## LiAsTeO6 (P-31c)
r2SCAN shifted to the HSE06 gap results
direct absorption onset at α = 1 μm⁻¹: 5.04 eV
calculated absorption threshold measured from the band-gap energy: 0.34 eV
direct absorption onset at α = 10 μm⁻¹: 5.81 eV
α_direct at λ = 589 nm: 0.00 per μm
photovoltaic efficiency limit of a 0.5 μm film from direct optical transitions: 0.0 %

## AgAuF₄ (silver tetrafluoroaurate) (Immm)
r2SCAN+rVV10 shifted to the HSE06 gap results
direct absorption onset at α = 1 μm⁻¹: 3.61 eV
calculated absorption threshold measured from the band-gap energy: 0.22 eV
direct absorption onset at α = 10 μm⁻¹: 3.74 eV
α_direct at λ = 589 nm: 0.00 per μm
photovoltaic efficiency limit of a 0.5 μm film from direct optical transitions: 0.8 %

## Ni₂Mn₃O₈ (Pmn2₁)
r2SCAN+U shifted to the HSE06 gap results
direct absorption onset at α = 1 μm⁻¹: 3.17 eV
calculated absorption threshold measured from the band-gap energy: 0.21 eV
direct absorption onset at α = 10 μm⁻¹: 3.40 eV
α_direct at λ = 589 nm: 0.00 per μm
photovoltaic efficiency limit of a 0.5 μm film from direct optical transitions: 3.1 %

## bayerite ATH
r2SCAN+rVV10 shifted to the HSE06 gap results
direct absorption onset at α = 1 μm⁻¹: 7.65 eV
calculated absorption threshold measured from the band-gap energy: 0.06 eV
direct absorption onset at α = 10 μm⁻¹: 8.29 eV
α_direct at λ = 589 nm: 0.00 per μm
photovoltaic efficiency limit of a 0.5 μm film from direct optical transitions: 0.0 %

## In4B6O15 (R3)
r2SCAN shifted to the HSE06 gap results
direct absorption onset at α = 1 μm⁻¹: 5.57 eV
calculated absorption threshold measured from the band-gap energy: 0.39 eV
direct absorption onset at α = 10 μm⁻¹: 6.63 eV
α_direct at λ = 589 nm: 0.00 per μm
photovoltaic efficiency limit of a 0.5 μm film from direct optical transitions: 0.0 %

## RbLi₂SbS₄ (I-42m)
r2SCAN+rVV10 shifted to the HSE06 gap results
direct absorption onset at α = 1 μm⁻¹: 3.78 eV
calculated absorption threshold measured from the band-gap energy: 0.49 eV
direct absorption onset at α = 10 μm⁻¹: 3.93 eV
α_direct at λ = 589 nm: 0.00 per μm
photovoltaic efficiency limit of a 0.5 μm film from direct optical transitions: 0.5 %

## Rb₃K₂ReO₆ (C2/m)
r2SCAN shifted to the HSE06 gap results
direct absorption onset at α = 1 μm⁻¹: 4.04 eV
calculated absorption threshold measured from the band-gap energy: 0.29 eV
direct absorption onset at α = 10 μm⁻¹: 4.33 eV
α_direct at λ = 589 nm: 0.00 per μm
photovoltaic efficiency limit of a 0.5 μm film from direct optical transitions: 0.0 %

## C₆H₇BrN₂O₂ (Fdd2)
r2SCAN+rVV10 shifted to the HSE06 gap results
direct absorption onset at α = 1 μm⁻¹: 3.14 eV
calculated absorption threshold measured from the band-gap energy: 0.03 eV
direct absorption onset at α = 10 μm⁻¹: 4.14 eV
α_direct at λ = 589 nm: 0.00 per μm
photovoltaic efficiency limit of a 0.5 μm film from direct optical transitions: 3.1 %

## NiSnF₆ (R-3)
r2SCAN+U shifted to the HSE06 gap results
direct absorption onset at α = 1 μm⁻¹: 6.06 eV
calculated absorption threshold measured from the band-gap energy: 0.64 eV
direct absorption onset at α = 10 μm⁻¹: 7.10 eV
α_direct at λ = 589 nm: 0.00 per μm
photovoltaic efficiency limit of a 0.5 μm film from direct optical transitions: 0.0 %

## Sr2LaTa3O11 (Immm)
r2SCAN shifted to the HSE06 gap results
direct absorption onset at α = 1 μm⁻¹: 5.14 eV
calculated absorption threshold measured from the band-gap energy: 0.56 eV
direct absorption onset at α = 10 μm⁻¹: 5.49 eV
α_direct at λ = 589 nm: 0.00 per μm
photovoltaic efficiency limit of a 0.5 μm film from direct optical transitions: 0.0 %

## Pb₂GdSbO₆ (C2/m)
r2SCAN shifted to the HSE06 gap results
direct absorption onset at α = 1 μm⁻¹: 3.49 eV
calculated absorption threshold measured from the band-gap energy: 0.23 eV
direct absorption onset at α = 10 μm⁻¹: 4.40 eV
α_direct at λ = 589 nm: 0.00 per μm
photovoltaic efficiency limit of a 0.5 μm film from direct optical transitions: 1.1 %

## RaPuCl6 (R-3)
r2SCAN+rVV10 shifted to the HSE06 gap results
direct absorption onset at α = 1 μm⁻¹: 2.94 eV
calculated absorption threshold measured from the band-gap energy: 0.11 eV
direct absorption onset at α = 10 μm⁻¹: 4.01 eV
α_direct at λ = 589 nm: 0.00 per μm
photovoltaic efficiency limit of a 0.5 μm film from direct optical transitions: 3.0 %

## FrBrF₂ (R-3m)
r2SCAN shifted to the HSE06 gap results
direct absorption onset at α = 1 μm⁻¹: 6.77 eV
calculated absorption threshold measured from the band-gap energy: 1.90 eV
direct absorption onset at α = 10 μm⁻¹: 7.04 eV
α_direct at λ = 589 nm: 0.00 per μm
photovoltaic efficiency limit of a 0.5 μm film from direct optical transitions: 0.0 %

## KP₃O₈ (P-3)
r2SCAN shifted to the HSE06 gap results
direct absorption onset at α = 1 μm⁻¹: 7.99 eV
calculated absorption threshold measured from the band-gap energy: 0.71 eV
direct absorption onset at α = 10 μm⁻¹: 8.28 eV
α_direct at λ = 589 nm: 0.00 per μm
photovoltaic efficiency limit of a 0.5 μm film from direct optical transitions: 0.0 %

## CaZrTi₂O₇ (C2/c)
r2SCAN shifted to the HSE06 gap results
direct absorption onset at α = 1 μm⁻¹: 4.69 eV
calculated absorption threshold measured from the band-gap energy: 0.09 eV
direct absorption onset at α = 10 μm⁻¹: 5.02 eV
α_direct at λ = 589 nm: 0.00 per μm
photovoltaic efficiency limit of a 0.5 μm film from direct optical transitions: 0.0 %

## Cs2RbGdF6 (P21/c)
r2SCAN shifted to the HSE06 gap results
direct absorption onset at α = 1 μm⁻¹: 8.66 eV
calculated absorption threshold measured from the band-gap energy: 0.54 eV
direct absorption onset at α = 10 μm⁻¹: 9.33 eV
α_direct at λ = 589 nm: 0.00 per μm
photovoltaic efficiency limit of a 0.5 μm film from direct optical transitions: 0.0 %

## Ni3Mo2O8(TeO3) (C2/m)
r2SCAN+U shifted to the HSE06 gap results
direct absorption onset at α = 1 μm⁻¹: 4.07 eV
calculated absorption threshold measured from the band-gap energy: 0.22 eV
direct absorption onset at α = 10 μm⁻¹: 4.37 eV
α_direct at λ = 589 nm: 0.00 per μm
photovoltaic efficiency limit of a 0.5 μm film from direct optical transitions: 0.0 %

## Rb₄Mg₃F₁₀ (I4/mmm)
r2SCAN shifted to the HSE06 gap results
direct absorption onset at α = 1 μm⁻¹: 9.05 eV
calculated absorption threshold measured from the band-gap energy: 0.15 eV
direct absorption onset at α = 10 μm⁻¹: 10.26 eV
α_direct at λ = 589 nm: 0.00 per μm
photovoltaic efficiency limit of a 0.5 μm film from direct optical transitions: 0.0 %

## NiV₂O₆ (nickel(II) metavanadate) (Amm2)
r2SCAN+U shifted to the HSE06 gap results
direct absorption onset at α = 1 μm⁻¹: 3.37 eV
calculated absorption threshold measured from the band-gap energy: 0.14 eV
direct absorption onset at α = 10 μm⁻¹: 4.16 eV
α_direct at λ = 589 nm: 0.00 per μm
photovoltaic efficiency limit of a 0.5 μm film from direct optical transitions: 1.8 %

## La₃BiSn₄O₁₄ (R-3m)
r2SCAN shifted to the HSE06 gap results
direct absorption onset at α = 1 μm⁻¹: 5.23 eV
calculated absorption threshold measured from the band-gap energy: 0.68 eV
direct absorption onset at α = 10 μm⁻¹: 5.36 eV
α_direct at λ = 589 nm: 0.00 per μm
photovoltaic efficiency limit of a 0.5 μm film from direct optical transitions: 0.0 %

## C₁₃H₁₂O₅ (P2₁)
r2SCAN+rVV10 shifted to the HSE06 gap results
direct absorption onset at α = 1 μm⁻¹: 4.64 eV
calculated absorption threshold measured from the band-gap energy: 0.01 eV
direct absorption onset at α = 10 μm⁻¹: 4.68 eV
α_direct at λ = 589 nm: 0.00 per μm
photovoltaic efficiency limit of a 0.5 μm film from direct optical transitions: 0.0 %

## SrC₂O₄·H₂O (P-1)
r2SCAN shifted to the HSE06 gap results
direct absorption onset at α = 1 μm⁻¹: 5.47 eV
calculated absorption threshold measured from the band-gap energy: 0.13 eV
direct absorption onset at α = 10 μm⁻¹: 6.59 eV
α_direct at λ = 589 nm: 0.00 per μm
photovoltaic efficiency limit of a 0.5 μm film from direct optical transitions: 0.0 %

## NaAcS2 (I41/amd)
r2SCAN+rVV10 shifted to the HSE06 gap results
direct absorption onset at α = 1 μm⁻¹: 3.79 eV
calculated absorption threshold measured from the band-gap energy: 0.27 eV
direct absorption onset at α = 10 μm⁻¹: 4.09 eV
α_direct at λ = 589 nm: 0.00 per μm
photovoltaic efficiency limit of a 0.5 μm film from direct optical transitions: 0.4 %

## CaCuGe₂O₆ (C2/c)
r2SCAN shifted to the HSE06 gap results
direct absorption onset at α = 1 μm⁻¹: 3.80 eV
calculated absorption threshold measured from the band-gap energy: 0.23 eV
direct absorption onset at α = 10 μm⁻¹: 3.86 eV
α_direct at λ = 589 nm: 0.00 per μm
photovoltaic efficiency limit of a 0.5 μm film from direct optical transitions: 0.2 %